Relaxed structures from a DFT study of interstitial Ar in MgZnO2 (Pmc21)

They can include metastable forms and reference structures, such as a clean host or a free molecule. Learned potentials proposed many of the starting structures, and made any amorphous part.

A periodic cell (ArMg40O80Zn40, charge +2), relaxed in r2SCAN:
161
Lattice="13.0582 0 0 6.5291 5.614 -10.3053 6.5291 11.228 5.1527" pbc="T T T"
Zn 11.949 7.802 -7.951
Zn 7.895 7.89 -8.017
Zn 17.713 7.626 -7.82
Mg 16.306 10.334 -7.766
Mg 6.539 4.549 -7.728
Mg 13.063 4.646 -7.741
Mg 16.347 4.65 -7.722
Zn 14.717 7.498 -7.731
Mg 9.81 10.34 -7.711
Mg 13.092 10.384 -7.684
Mg 19.55 10.396 -7.691
O 14.692 9.386 -7.162
O 17.942 9.423 -7.153
O 13.076 6.531 -7.116
O 16.27 6.529 -7.114
O 11.451 9.428 -7.127
O 21.2 9.479 -7.095
O 13.081 12.228 -7.119
O 16.321 12.182 -7.138
O 19.569 12.236 -7.11
O 22.857 12.185 -7.106
O 7.364 6.337 -7.018
O 18.906 6.303 -6.982
Ar 9.975 6.427 -6.938
Zn 4.912 3.745 -5.172
Zn 14.7 3.758 -5.167
Zn 14.706 9.365 -5.154
Mg 16.329 12.2 -5.164
Zn 14.641 14.973 -5.233
Zn 18 14.976 -5.233
Zn 8.166 3.728 -5.138
Zn 11.413 3.745 -5.145
Mg 6.539 6.555 -5.087
Mg 13.071 6.581 -5.138
Mg 16.35 6.583 -5.148
Zn 8.15 9.377 -5.076
Zn 11.432 9.362 -5.116
Zn 17.952 9.367 -5.14
Mg 13.073 12.211 -5.147
Mg 19.578 12.233 -5.137
Mg 22.851 12.201 -5.135
Zn 21.235 14.99 -5.142
Zn 24.476 14.977 -5.139
O 13.048 4.707 -4.58
O 16.339 4.708 -4.58
O 14.706 7.485 -4.568
O 9.802 10.314 -4.555
O 13.071 10.323 -4.571
O 16.326 10.329 -4.559
O 19.572 10.35 -4.557
O 11.436 13.093 -4.572
O 14.711 13.12 -4.553
O 21.221 13.111 -4.56
O 16.318 15.922 -4.614
O 19.58 15.936 -4.557
O 9.788 4.647 -4.456
O 6.546 4.677 -4.528
O 11.461 7.494 -4.499
O 17.965 7.505 -4.528
O 17.936 13.133 -4.539
O 13.067 15.934 -4.54
O 22.861 15.948 -4.541
O 8.118 7.525 -4.446
Mg 9.779 6.576 -4.269
Mg 16.302 15.251 -2.825
Zn 8.151 1.844 -2.606
Zn 4.898 1.867 -2.615
Zn 11.436 1.852 -2.608
Zn 14.699 1.872 -2.609
Mg 6.522 4.626 -2.57
Mg 13.068 4.648 -2.619
Mg 16.335 4.663 -2.621
Zn 14.731 7.473 -2.58
Zn 17.936 7.481 -2.552
Mg 13.064 10.24 -2.592
Mg 9.793 10.272 -2.575
Mg 16.334 10.255 -2.585
Mg 19.587 10.279 -2.577
Zn 14.642 12.947 -2.566
Zn 11.41 13.051 -2.584
Zn 21.241 13.112 -2.572
Mg 9.788 4.512 -2.479
Zn 11.566 7.525 -2.482
Zn 18.022 13.017 -2.549
Zn 8.02 7.537 -2.44
O 9.797 6.506 -2.149
O 4.881 3.741 -2.002
O 11.475 3.726 -1.975
O 14.703 3.761 -2.041
O 16.329 6.508 -1.953
O 8.16 9.396 -1.968
O 11.423 9.375 -1.984
O 14.7 9.351 -2.002
O 17.966 9.363 -1.988
O 9.782 12.128 -1.982
O 13.022 12.081 -1.97
O 16.344 12.13 -1.986
O 19.632 12.13 -1.962
O 14.67 14.825 -1.969
O 11.415 14.905 -1.997
O 17.977 14.934 -1.986
O 21.225 14.993 -1.998
O 8.122 3.707 -1.944
O 6.484 6.482 -1.926
O 13.111 6.494 -1.948
Mg 3.275 0.948 -0.058
Mg 6.545 0.931 -0.068
Mg 13.032 0.928 -0.064
Zn 4.876 3.787 -0.05
Zn 14.702 3.83 -0.099
Mg 9.795 6.568 -0.102
Mg 9.783 0.957 -0.029
Zn 8.132 3.734 0.034
Zn 11.459 3.764 -0.003
Mg 6.507 6.554 0.039
Mg 13.086 6.567 0.02
Mg 16.326 6.581 0.016
Zn 8.164 9.382 0.022
Zn 11.43 9.373 0.01
Zn 14.705 9.359 -0.008
Zn 17.956 9.358 0
Mg 9.797 12.193 -0.019
Mg 13.053 12.168 -0.003
Mg 16.329 12.171 -0.008
Mg 19.603 12.185 0.003
O 1.626 1.886 0.482
O 9.794 4.706 0.549
O 8.174 7.462 0.525
O 11.418 7.458 0.524
O 8.144 1.849 0.597
O 4.905 1.865 0.553
O 11.43 1.872 0.562
O 3.259 4.694 0.627
O 13.082 4.69 0.645
O 14.7 7.481 0.606
O 17.953 7.48 0.611
O 9.8 10.321 0.587
O 13.069 10.294 0.587
O 16.329 10.307 0.602
O 19.584 10.311 0.592
O 11.43 13.089 0.567
O 14.693 13.064 0.574
O 17.959 13.086 0.566
O 21.229 13.104 0.568
O 6.504 4.679 0.655
Zn 8.182 7.515 2.524
Zn 11.406 7.508 2.523
Mg 9.796 10.295 2.548
Mg 13.071 10.268 2.545
Mg 19.577 10.278 2.548
Zn 4.893 7.53 2.599
Zn 14.702 7.527 2.593
Mg 16.326 10.287 2.572
O 8.163 9.388 3.113
O 11.425 9.382 3.113
O 13.048 12.134 3.141
O 19.598 12.146 3.141
O 14.697 9.399 3.177
O 17.956 9.402 3.179
O 9.797 12.156 3.152
O 16.327 12.163 3.163

A periodic cell (ArMg40O80Zn40, charge +1, atomic moments summing to 0.9 μB), relaxed in r2SCAN:
161
Lattice="13.0582 0 0 6.5291 5.614 -10.3053 6.5291 11.228 5.1527" pbc="T T T"
O 9.546 6.631 -8.348
Mg 9.743 4.545 -8.092
Zn 11.593 7.631 -8.053
Zn 7.952 7.604 -7.886
Mg 16.321 10.247 -7.758
Mg 16.319 4.646 -7.713
Mg 6.551 4.66 -7.718
Mg 13.026 4.667 -7.739
Zn 14.685 7.455 -7.703
Zn 17.933 7.46 -7.697
Mg 9.796 10.25 -7.708
Mg 13.044 10.274 -7.659
Mg 19.59 10.279 -7.658
O 16.329 12.12 -7.165
O 6.54 6.542 -7.105
O 16.311 6.519 -7.113
O 12.992 6.568 -7.141
O 11.412 9.305 -7.103
O 21.221 9.348 -7.096
O 14.688 9.351 -7.145
O 17.95 9.352 -7.143
O 13.055 12.146 -7.11
O 22.865 12.113 -7.101
O 19.605 12.151 -7.117
Ar 10.296 6.241 -6.219
Zn 14.63 14.907 -5.272
Zn 18.051 14.9 -5.271
Zn 4.921 3.754 -5.155
Zn 14.662 3.758 -5.161
Mg 16.336 6.566 -5.151
Mg 16.332 12.177 -5.181
Zn 11.364 3.737 -5.133
Zn 8.234 3.771 -5.139
Mg 6.58 6.58 -5.127
Mg 13.04 6.605 -5.131
Zn 8.189 9.32 -5.09
Zn 11.43 9.323 -5.087
Zn 14.698 9.355 -5.143
Zn 17.959 9.351 -5.141
Mg 9.807 12.165 -5.128
Mg 13.062 12.18 -5.134
Mg 19.611 12.168 -5.142
Zn 21.242 14.957 -5.131
Zn 24.486 14.957 -5.131
O 16.348 15.794 -4.886
O 6.571 4.701 -4.568
O 13.01 4.715 -4.572
O 16.318 4.693 -4.587
O 14.701 7.466 -4.566
O 17.977 7.462 -4.566
O 16.33 10.308 -4.561
O 14.703 13.075 -4.568
O 17.971 13.063 -4.583
O 21.235 13.076 -4.553
O 19.591 15.913 -4.563
O 9.807 10.294 -4.513
O 13.065 10.306 -4.548
O 19.602 10.292 -4.549
O 11.433 13.079 -4.548
O 13.084 15.901 -4.545
O 22.864 15.915 -4.533
O 8.161 7.478 -4.385
O 11.52 7.535 -4.272
O 9.794 4.582 -4.219
Mg 9.823 6.56 -3.994
Zn 4.921 1.868 -2.589
Zn 8.178 1.855 -2.616
Zn 11.438 1.85 -2.604
Zn 14.694 1.863 -2.577
Mg 6.544 4.644 -2.601
Mg 13.058 4.645 -2.596
Mg 16.325 4.661 -2.628
Zn 14.725 7.473 -2.576
Zn 17.942 7.477 -2.579
Mg 13.081 10.304 -2.565
Mg 16.329 10.273 -2.591
Mg 19.58 10.304 -2.569
Zn 11.432 13.105 -2.555
Zn 14.706 13.109 -2.57
Zn 17.951 13.121 -2.59
Zn 21.228 13.109 -2.561
Mg 9.803 10.303 -2.536
Zn 8 7.572 -2.372
Mg 9.795 4.478 -2.255
Zn 11.627 7.588 -2.297
O 4.896 3.771 -2.059
O 14.701 3.763 -2.025
O 9.802 6.514 -2.009
O 16.335 6.513 -1.964
O 14.7 9.356 -2.003
O 17.961 9.36 -2.007
O 16.334 12.143 -1.991
O 13.081 12.173 -1.978
O 19.577 12.174 -1.987
O 11.442 14.996 -1.993
O 14.746 15.02 -1.998
O 17.873 15.021 -2.029
O 21.189 15.001 -1.998
O 8.082 3.685 -1.885
O 11.514 3.687 -1.888
O 6.479 6.487 -1.91
O 13.145 6.475 -1.882
O 8.159 9.432 -1.933
O 11.442 9.455 -1.903
O 9.796 12.171 -1.945
Mg 6.614 0.903 -0.11
Mg 13.015 0.889 -0.072
Zn 4.911 3.808 -0.101
Zn 14.714 3.821 -0.065
Mg 3.313 0.939 -0.049
Mg 9.809 0.937 0.007
Mg 9.801 6.564 -0.005
Mg 16.341 6.569 0.01
Zn 14.715 9.347 -0.014
Zn 17.95 9.356 -0.018
Mg 9.798 12.201 0.036
Mg 13.077 12.198 -0.005
Mg 16.33 12.172 -0.021
Mg 19.59 12.195 -0.015
Zn 8.096 3.696 0.096
Zn 11.497 3.696 0.091
Mg 6.505 6.549 0.058
Mg 13.11 6.539 0.079
Zn 8.174 9.394 0.068
Zn 11.432 9.401 0.089
O 5.02 1.897 0.344
O 1.569 1.904 0.39
O 9.8 4.668 0.542
O 8.164 7.464 0.544
O 11.443 7.459 0.538
O 8.179 1.813 0.618
O 11.445 1.812 0.623
O 3.283 4.688 0.618
O 14.725 7.477 0.618
O 17.953 7.486 0.613
O 13.104 10.318 0.57
O 16.332 10.311 0.602
O 19.568 10.321 0.568
O 11.446 13.102 0.571
O 14.715 13.102 0.56
O 17.954 13.086 0.569
O 21.208 13.109 0.581
O 6.503 4.691 0.679
O 13.101 4.675 0.681
O 9.797 10.329 0.652
Zn 8.162 7.442 2.546
Zn 11.44 7.442 2.544
Mg 13.106 10.245 2.523
Mg 19.564 10.254 2.524
Zn 4.889 7.489 2.602
Zn 14.723 7.485 2.605
Mg 9.802 10.264 2.642
Mg 16.333 10.273 2.576
O 8.128 9.329 3.066
O 11.478 9.328 3.06
O 13.089 12.109 3.095
O 19.587 12.113 3.132
O 9.807 12.163 3.135
O 14.717 9.362 3.183
O 17.955 9.367 3.183
O 16.336 12.148 3.185

A periodic cell (ArMg40O80Zn40), relaxed in r2SCAN:
161
Lattice="13.0582 0 0 6.5291 5.614 -10.3053 6.5291 11.228 5.1527" pbc="T T T"
Mg 6.527 4.71 -7.758
Zn 8.126 7.579 -7.752
Mg 9.773 4.689 -7.736
Mg 13.058 4.695 -7.663
Mg 16.339 4.682 -7.735
Zn 11.422 7.502 -7.727
Zn 14.687 7.5 -7.723
Zn 17.978 7.573 -7.742
Mg 16.379 10.245 -7.715
Mg 9.72 10.254 -7.722
Mg 13.05 10.274 -7.744
O 9.751 6.577 -7.191
O 16.354 6.567 -7.19
O 11.399 9.405 -7.168
O 14.698 9.403 -7.166
O 6.526 6.576 -7.124
O 13.053 6.583 -7.09
O 13.056 12.146 -7.149
O 16.363 12.129 -7.118
O 22.81 12.134 -7.119
O 21.249 9.352 -6.879
O 17.877 9.322 -6.83
O 19.586 12.29 -6.682
Mg 19.569 10.3 -6.477
Zn 4.926 3.722 -5.189
Zn 8.134 3.72 -5.191
Mg 9.764 6.57 -5.233
Mg 16.346 6.565 -5.232
Zn 11.437 9.401 -5.192
Zn 14.676 9.407 -5.19
Mg 13.057 12.193 -5.174
Zn 14.676 14.995 -5.168
Zn 24.496 14.995 -5.167
Zn 14.703 3.746 -5.097
Zn 11.412 3.751 -5.094
Mg 6.527 6.555 -5.146
Mg 13.059 6.607 -5.081
Mg 16.319 12.217 -5.137
Mg 22.857 12.218 -5.139
Zn 17.945 15.017 -5.119
Zn 21.233 15.018 -5.126
Zn 8.351 9.267 -4.902
Zn 17.747 9.257 -4.861
O 11.358 7.521 -4.658
O 14.756 7.525 -4.655
Mg 19.589 12.37 -4.71
O 9.739 4.72 -4.642
O 13.059 4.706 -4.6
O 16.375 4.715 -4.64
O 11.445 13.113 -4.582
O 14.671 13.112 -4.585
O 13.057 15.978 -4.576
O 16.292 15.959 -4.558
O 22.882 15.96 -4.558
O 6.531 4.689 -4.544
O 8.158 7.405 -4.478
O 17.954 7.391 -4.464
O 13.053 10.328 -4.542
O 19.584 10.306 -4.523
O 9.86 10.373 -4.454
O 19.589 15.942 -4.503
O 16.243 10.378 -4.439
O 17.857 13.174 -4.436
O 21.32 13.175 -4.437
Zn 11.415 1.775 -2.69
Zn 14.695 1.773 -2.685
Mg 9.719 4.684 -2.686
Mg 16.391 4.681 -2.683
Zn 11.344 7.548 -2.68
Zn 14.767 7.552 -2.678
Mg 6.528 4.651 -2.572
Mg 13.062 4.65 -2.604
Mg 13.056 10.263 -2.562
Zn 11.459 13.113 -2.594
Zn 14.661 13.115 -2.599
Zn 4.893 1.874 -2.546
Zn 8.162 1.874 -2.546
Zn 8.166 7.437 -2.488
Zn 17.945 7.43 -2.477
Mg 19.585 10.239 -2.541
Mg 9.83 10.307 -2.493
Mg 16.282 10.313 -2.48
Zn 17.867 13.167 -2.456
Zn 21.313 13.159 -2.457
O 11.294 3.664 -2.332
O 14.822 3.657 -2.324
O 13.056 6.699 -2.331
O 19.587 12.158 -2.107
O 4.905 3.763 -1.979
O 8.151 3.763 -1.979
O 9.82 6.513 -1.951
O 8.179 9.358 -1.995
O 17.933 9.357 -1.995
O 13.061 12.138 -1.961
O 11.448 14.994 -2.02
O 14.667 14.995 -2.022
O 17.933 15.044 -1.954
O 21.237 15.037 -1.956
O 6.53 6.512 -1.918
O 16.287 6.511 -1.947
O 11.431 9.37 -1.938
O 14.68 9.372 -1.933
O 9.855 12.163 -1.921
O 16.265 12.171 -1.919
O 13.065 4.668 -0.667
Mg 13.06 6.615 -0.354
Zn 11.376 3.71 -0.349
Zn 14.73 3.717 -0.328
Mg 19.588 12.149 -0.104
Mg 3.243 0.988 0.004
Mg 6.527 0.969 0.025
Mg 9.813 0.989 0.006
Mg 13.055 1.004 -0.043
Zn 4.869 3.759 0.009
Zn 8.183 3.756 0.009
Mg 9.85 6.534 0.027
Mg 16.261 6.536 0.029
Mg 6.53 6.553 0.046
Zn 8.19 9.328 0.015
Zn 17.93 9.329 0.017
Mg 9.836 12.159 0.034
Mg 13.059 12.171 0.014
Mg 16.281 12.162 0.034
Zn 11.452 9.31 0.053
Zn 14.661 9.311 0.057
O 19.588 10.282 0.543
O 17.96 13.031 0.474
O 21.215 13.029 0.475
O 1.611 1.944 0.557
O 4.886 1.875 0.586
O 8.169 1.874 0.588
O 11.444 1.949 0.562
O 9.874 4.647 0.598
O 3.179 4.652 0.598
O 6.526 4.679 0.601
O 8.195 7.441 0.585
O 11.509 7.417 0.615
O 14.603 7.413 0.621
O 17.921 7.441 0.583
O 9.811 10.278 0.618
O 13.056 10.308 0.643
O 16.305 10.278 0.614
O 11.444 13.091 0.614
O 14.673 13.091 0.615
Ar 12.918 4.913 1.642
Mg 6.528 10.244 2.534
Zn 4.863 7.457 2.583
Zn 8.192 7.455 2.584
Zn 11.511 7.464 2.65
Mg 9.805 10.245 2.595
Mg 16.31 10.246 2.593
Mg 13.057 10.283 2.615
Zn 14.598 7.456 2.651
O 8.156 9.347 3.141
O 17.957 9.348 3.142
O 19.582 12.115 3.135
O 11.433 9.361 3.192
O 14.682 9.36 3.187
O 9.796 12.117 3.175
O 16.318 12.118 3.177
O 13.058 12.153 3.208

A periodic cell (ArMg16O32Zn16), relaxed in r2SCAN with forces of up to 0.11 eV/Å left:
65
Lattice="-6.5291 5.614 5.1527 -6.5291 5.614 -5.1527 -6.5291 -5.614 5.1527" pbc="T T T"
Mg -6.351 4.762 -2.715
Mg -9.813 4.514 -2.443
O -4.865 3.721 -2.093
O -7.941 4.1 -1.987
O -9.814 6.543 -2.028
O -9.809 2.393 -1.578
Zn -5.02 3.77 -0.148
Zn -11.363 9.387 -0.091
Mg -3.285 0.894 0.032
Mg -6.519 1.035 -0.027
Zn -11.462 3.807 -0.043
Zn -8.161 3.82 -0.042
Mg -9.811 6.587 -0.048
Mg -9.807 1.235 0.05
Mg -13.121 6.581 0.082
O -11.441 7.495 0.547
O -13.021 10.363 0.484
O -9.814 4.739 0.591
O -11.529 1.945 0.659
O -4.851 1.91 0.658
O -8.089 1.955 0.659
O -13.108 4.714 0.666
O -6.511 4.716 0.666
Mg -6.738 -0.848 2.436
Mg -9.809 -0.897 2.541
Zn -11.429 7.453 2.529
Zn -11.388 1.985 2.618
Zn -8.227 1.994 2.62
Mg -13.142 4.648 2.628
Mg -9.81 4.703 2.554
Mg -6.474 4.655 2.627
Zn -14.614 7.814 2.634
Zn -14.526 1.584 2.666
Zn -5.097 1.602 2.666
Ar -16.313 5.612 2.843
O -8.224 -1.896 3.057
O -14.67 3.494 3.108
O -4.936 3.513 3.103
O -5.154 -1.519 3.167
O -9.805 0.962 3.205
O -11.437 3.845 3.205
O -8.18 3.852 3.205
O -9.814 6.542 3.215
O -13.123 6.593 3.158
O -12.869 0.899 3.271
O -6.748 0.904 3.273
Zn -8.063 -1.855 5
Mg -6.573 -4.583 5.127
Zn -14.779 3.759 5.066
Mg -9.809 0.909 5.189
Mg -13.026 0.965 5.233
Zn -11.444 3.769 5.189
Zn -8.185 3.776 5.189
O -9.804 -1.073 5.53
O -13.129 4.754 5.635
O -14.708 1.871 5.706
O -16.333 4.852 5.7
O -8.244 -3.711 5.812
O -11.406 1.892 5.821
O -8.213 1.896 5.822
O -9.815 4.669 5.847
Mg -9.803 -2.279 7.133
Zn -14.724 1.833 7.686
Zn -11.528 2.191 7.788
O -13.024 0.981 8.313

A periodic cell (ArMg40O80Zn40, charge +1, atomic moments summing to 0.9 μB), relaxed in r2SCAN:
161
Lattice="13.0582 0 0 6.5291 5.614 -10.3053 6.5291 11.228 5.1527" pbc="T T T"
Mg 6.521 4.659 -7.764
Zn 8.157 7.451 -7.776
Zn 17.952 7.464 -7.775
Mg 9.829 10.261 -7.779
Mg 16.279 10.257 -7.79
Mg 13.054 4.638 -7.711
Mg 9.783 4.681 -7.676
Mg 16.33 4.722 -7.664
Zn 11.442 7.489 -7.7
Zn 14.666 7.493 -7.703
Mg 13.053 10.282 -7.732
Mg 19.59 10.279 -7.625
O 6.522 6.525 -7.159
O 17.903 9.343 -7.248
O 21.271 9.33 -7.247
O 16.283 12.118 -7.2
O 22.843 12.123 -7.182
O 9.794 6.545 -7.12
O 13.056 6.501 -7.105
O 16.318 6.571 -7.105
O 11.437 9.369 -7.128
O 14.669 9.372 -7.13
O 13.042 12.156 -7.126
O 19.577 12.175 -7.109
Zn 8.266 9.269 -5.27
Zn 17.866 9.299 -5.283
Mg 6.529 6.573 -5.176
Mg 9.812 12.135 -5.241
Mg 16.227 12.133 -5.249
Mg 13.027 12.174 -5.155
Zn 21.195 15.016 -5.225
Zn 17.945 15.064 -5.224
Zn 8.159 3.745 -5.149
Zn 11.434 3.713 -5.107
Zn 14.697 3.725 -5.076
Zn 4.908 3.753 -5.147
Mg 9.808 6.552 -5.143
Mg 13.059 6.556 -5.134
Mg 16.314 6.578 -5.129
Zn 11.434 9.35 -5.141
Zn 14.672 9.354 -5.139
Mg 19.552 12.156 -5.12
Zn 14.731 14.94 -5.09
Zn 24.417 14.945 -5.081
O 19.614 10.136 -4.919
O 17.806 13.165 -4.8
O 21.26 13.102 -4.669
O 6.533 4.704 -4.561
O 8.173 7.441 -4.569
O 11.429 7.468 -4.56
O 14.68 7.474 -4.556
O 17.955 7.467 -4.567
O 9.79 10.301 -4.554
O 16.325 10.3 -4.562
O 13.043 15.913 -4.609
O 9.802 4.682 -4.545
O 13.06 4.681 -4.525
O 16.331 4.703 -4.544
O 13.049 10.313 -4.535
O 11.391 13.058 -4.538
O 14.655 13.058 -4.546
O 16.328 15.926 -4.487
O 19.581 15.919 -4.531
O 22.806 15.912 -4.478
O 18.961 11.956 -3.196
Mg 19.486 10.037 -2.957
Zn 17.645 13.246 -2.763
Zn 21.658 13.351 -2.842
Zn 4.919 1.865 -2.563
Zn 8.135 1.871 -2.571
Mg 6.526 4.657 -2.591
Mg 9.777 4.691 -2.561
Mg 16.327 4.677 -2.559
Zn 8.153 7.492 -2.578
Zn 11.421 7.5 -2.569
Zn 14.678 7.5 -2.565
Zn 17.934 7.457 -2.573
Mg 9.764 10.274 -2.578
Mg 13.051 10.262 -2.561
Mg 16.35 10.295 -2.578
Zn 11.48 13.094 -2.555
Zn 14.641 13.092 -2.56
Mg 13.052 4.69 -2.544
Zn 11.258 1.957 -2.402
Zn 14.856 1.964 -2.312
O 4.896 3.747 -1.995
O 8.157 3.751 -1.998
O 6.524 6.526 -1.991
O 16.307 6.541 -1.977
O 9.78 6.561 -1.976
O 13.046 6.557 -1.95
O 17.961 9.339 -1.985
O 8.069 9.41 -2.048
O 11.396 9.382 -1.988
O 14.706 9.386 -2.002
O 11.419 14.984 -1.998
O 14.674 14.985 -1.997
O 17.943 14.964 -1.964
O 11.416 3.812 -1.932
O 14.684 3.832 -1.905
O 13.051 12.129 -1.949
O 9.822 12.166 -1.949
O 16.258 12.164 -1.939
O 21.234 14.976 -1.942
Ar 20.124 12.033 -1.218
Mg 9.755 0.935 0.046
Mg 6.529 0.959 0.014
Mg 13.049 0.952 -0.041
Zn 4.91 3.744 -0.004
Zn 8.142 3.742 -0.011
Mg 6.518 6.569 -0.022
Mg 9.781 6.592 -0.002
Mg 13.044 6.589 0.031
Mg 16.318 6.592 -0.005
Zn 8.092 9.379 -0.023
Zn 11.398 9.367 0.007
Zn 14.702 9.373 -0.016
Zn 17.997 9.38 0.007
Mg 13.072 12.183 0.011
Mg 16.346 12.195 0.026
Mg 3.297 0.944 0.063
Zn 11.431 3.783 0.076
Zn 14.677 3.802 0.094
Mg 9.8 12.217 0.052
O 11.416 1.846 0.531
O 1.626 1.853 0.522
O 4.914 1.87 0.618
O 8.146 1.868 0.614
O 3.295 4.714 0.575
O 6.527 4.706 0.603
O 9.76 4.71 0.561
O 8.138 7.498 0.552
O 11.405 7.494 0.597
O 14.688 7.494 0.58
O 17.957 7.485 0.572
O 9.742 10.328 0.577
O 13.051 10.311 0.575
O 16.343 10.318 0.595
O 11.447 13.098 0.6
O 14.7 13.092 0.6
O 13.048 4.727 0.675
O 17.937 13.1 0.737
O 19.578 10.242 0.841
O 21.318 13.154 0.859
Mg 19.611 12.193 1.074
Zn 4.88 7.468 2.546
Zn 8.14 7.474 2.532
Mg 13.052 10.277 2.534
Zn 11.409 7.48 2.599
Zn 14.669 7.478 2.567
Mg 9.776 10.261 2.551
Mg 16.313 10.256 2.557
Mg 6.515 10.106 2.808
O 11.42 9.391 3.118
O 14.674 9.374 3.128
O 19.58 12.129 3.094
O 8.216 9.314 3.235
O 17.874 9.313 3.247
O 13.06 12.129 3.196
O 16.264 12.103 3.233
O 9.86 12.096 3.256

A periodic cell (ArMg16O32Zn16, charge +1, atomic moments summing to 0.9 μB), relaxed in r2SCAN:
65
Lattice="-6.5291 5.614 5.1527 -6.5291 5.614 -5.1527 -6.5291 -5.614 5.1527" pbc="T T T"
Mg -9.778 4.638 -2.55
Mg -6.518 4.669 -2.595
O -4.905 3.75 -1.999
O -9.727 6.544 -1.975
O -8.13 3.828 -1.883
Mg -6.501 0.905 -0.018
Mg -3.252 0.946 -0.042
Zn -11.455 3.75 -0.044
Zn -4.888 3.824 -0.039
Mg -9.798 6.579 -0.003
Zn -11.445 9.346 0.003
Zn -8.143 3.756 0.086
Mg -9.803 0.917 0.185
O -11.46 1.874 0.536
O -4.87 1.899 0.519
O -9.809 4.698 0.56
O -6.508 4.693 0.637
Mg -13.188 6.601 0.637
O -11.442 7.473 0.605
O -13.049 10.34 0.578
O -8.104 1.834 0.686
O -13.027 4.649 0.726
Mg -6.506 -1.896 2.159
Zn -4.356 2.195 2.351
Zn -14.622 1.827 2.489
Zn -11.577 1.867 2.495
Mg -16.262 4.743 2.543
Mg -9.845 4.651 2.509
Mg -9.776 -1.008 2.574
Zn -8.432 1.983 2.629
Mg -6.527 4.667 2.586
Zn -11.401 7.519 2.607
Mg -13.054 4.569 2.691
Ar -6.002 0.43 2.841
Zn -14.742 7.571 2.881
O -10.022 0.868 3.008
O -8.161 -1.972 3.134
O -4.826 -2.03 3.123
O -14.737 3.689 3.102
O -4.85 3.824 3.15
O -13.068 6.517 3.102
O -13.1 0.894 3.209
O -11.395 3.701 3.15
O -8.2 3.85 3.172
O -9.866 6.471 3.172
O -16.248 6.473 3.374
O -7.82 1.133 4.277
Mg -9.714 0.973 5.024
Zn -14.793 3.693 5.049
Mg -6.529 -4.642 5.084
Zn -8.102 -1.81 5.119
Zn -11.289 3.701 5.09
Mg -13.043 0.935 5.165
Zn -8.171 3.81 5.164
O -13.058 4.571 5.551
O -8.166 -3.742 5.673
O -9.77 -0.887 5.732
O -11.404 1.846 5.755
O -14.667 1.862 5.78
O -16.329 4.624 5.771
O -9.808 4.749 5.793
O -8.367 2.1 6.097
Zn -11.25 1.699 7.737
Zn -14.788 1.722 7.757
O -13.036 0.952 8.265

A periodic cell (ArMg16O32Zn16, charge +1, atomic moments summing to 1 μB), relaxed in r2SCAN:
65
Lattice="-6.5291 5.614 5.1527 -6.5291 5.614 -5.1527 -6.5291 -5.614 5.1527" pbc="T T T"
O -4.861 3.717 -3.258
Mg -6.587 4.729 -2.968
Mg -9.727 4.611 -2.564
O -8.011 3.797 -2.01
O -9.669 6.482 -2.003
Ar -4.873 4.172 -1.039
Mg -9.752 1.137 -0.062
Mg -9.681 6.506 -0.066
Mg -6.457 0.966 0.006
Mg -3.271 0.967 0.008
Zn -11.394 3.768 -0.023
Zn -8.024 3.787 0.029
Zn -11.39 9.316 -0.017
O -13.132 10.397 0.173
O -11.393 7.344 0.3
O -11.392 1.897 0.628
O -8.085 1.894 0.554
O -13.049 4.67 0.562
O -9.734 4.667 0.561
O -4.865 1.842 0.747
O -6.571 4.742 0.959
Zn -4.864 3.741 1.197
Mg -9.669 -0.885 2.188
Zn -11.39 7.356 2.322
Zn -14.62 1.868 2.531
Zn -8.168 1.867 2.533
Mg -12.995 4.662 2.526
Mg -9.789 4.658 2.526
Mg -6.529 -1.006 2.59
Zn -11.4 1.861 2.623
Zn -14.601 7.524 2.569
Zn -4.865 1.626 2.75
Mg -16.152 4.765 2.965
Mg -6.629 4.764 2.972
O -8.246 -1.819 3.141
O -13.024 0.836 3.141
O -9.769 0.838 3.141
O -6.588 0.866 3.148
O -11.393 3.753 3.148
O -4.862 -1.841 3.153
O -14.541 3.704 3.162
O -8.242 3.703 3.165
O -4.86 3.733 3.189
O -9.817 6.548 3.153
O -12.966 6.553 3.152
O -16.276 6.706 3.161
Mg -6.505 -4.472 5.091
Mg -6.577 0.895 5.086
Zn -14.5 3.68 5.104
Zn -11.395 3.738 5.13
Zn -8.284 3.682 5.107
Zn -8.226 -1.825 5.179
Mg -13.034 0.884 5.177
Mg -9.75 0.883 5.176
O -16.18 4.78 5.326
O -8.172 -3.719 5.706
O -11.392 1.835 5.655
O -14.654 1.851 5.734
O -8.132 1.854 5.736
O -12.998 4.706 5.777
O -9.791 4.705 5.776
O -9.686 -0.875 6.106
Zn -11.392 1.91 7.631
Zn -14.712 1.905 7.721
O -13.036 1.091 8.315
